{"compound": "corundum-type indium sulphide", "system": "Cu atom occupying an In lattice site (CuIn), substituted fraction x = 1/12", "method": "vdW-DF2", "remark": "doubtful: it includes the strain energy of another functional's geometry", "substitution energy E_sub [eV]": 2.18}
{"compound": "Sn4ZrS7Se3", "space_group": "No. 156", "system": "I atom occupying a Se lattice site (ISe) (site 1 of 3), substituted fraction x = 1/9", "method": "DFT-LDA", "remark": "doubtful: it includes the strain energy of another functional's geometry", "substitution energy E_sub [eV]": -0.26}